formula  symmetry  theory  remark  ΔE_f [eV atom⁻¹]
Pb2HgSnS4  Pmm2, No. 25  optB86b-vdW  doubtful: it includes the strain energy of another functional's geometry  -0.49
Ba2Ca2GaSn  P-1, No. 2  r2SCAN+SOC  doubtful: it includes the strain energy of another functional's geometry  -0.43
HfTi2SiC4  P3m1, No. 156  BEEF-vdW  -  -0.21
Hf2TaSe3Te3  P3m1  LDA  doubtful: it includes the strain energy of another functional's geometry  -0.86
ordered InAl0.75Ga0.25O3  P-1, No. 2  HSE06  -  -2.18
NaAuP2  Cm  r²SCAN  doubtful: it relaxed to a cell whose proportions differ from the given one's by over 8%  -0.35
VMnAl  I4mm, No. 107  MACE-MPA-0 (machine-learned potential)  -  -0.35
Ta8Ni3C  P422  MACE-MPA-0 (machine-learned potential)  -  -0.15
SrPtSb2  Cmmm, No. 65  PET-OMAD-S (machine-learned potential)  -  -0.72
LaAlSeS  Pm  PBEsol  -  -1.42
PtAuAg2  R3m, No. 160  PBEsol  -  -0.02
ordered Mg0.6Cd0.4O  I4/mmm, No. 139  HSE06  doubtful: it includes the strain energy of another functional's geometry  -2.03